DFT results

compound; space group; system; functional; result
K₃Sr₂OsO₆; C2/m; 189Os Mössbauer spectrum; r²SCAN; "electric quadrupole interaction parameter eQV_zz for osmium -0.68 mm/s; Os-site Vzz -0.96 ×10²¹ V/m²; osmium electric field gradient (EFG) asymmetry parameter 0.58"
Ba₄Au₂Bi₅; P2/m; 197Au Mössbauer spectrum; r2SCAN+rVV10; "QS(Au) 4.46 mm/s; Au-site Vzz 39.6 ×10²¹ V/m²; gold electric field gradient (EFG) asymmetry parameter 0.62"
NbIrGe; Pnma; -; r²SCAN; "Ir-site Vzz 2.57 ×10²¹ V/m²; iridium electric field gradient (EFG) asymmetry parameter 0.66"
Ce₂NHCl₂; Ibam; -; r²SCAN; "magnetic moment at the Ce site 0.92 Bohr magnetons; magnetic moment at the N site -0.04 Bohr magnetons"